According to r2SCAN+rVV10, Cs2PdSb2(010) surface (No. 63) (outermost layer Cs, subsurface CsSb2) has a tensile surface stress averaged over directions of 0.3 N/m.
According to DFT (r2SCAN), ThGeSe(103) surface (No. 139) (outermost layer a half layer of Ge, subsurface Se) has a tensile surface stress averaged over directions of 1.6 N/m.
According to DFT (r2SCAN), Nb3Sb(100) surface (No. 223) (outermost layer a half layer of Nb, subsurface Nb2Sb) has a tensile surface stress averaged over directions of 2.4 N/m.
At the DFT (r2SCAN) level, Fe5Co(11-20) surface (No. 164) (outermost layer Fe5Co, subsurface Fe5Co) shows a tensile surface stress averaged over directions of 2.0 N/m.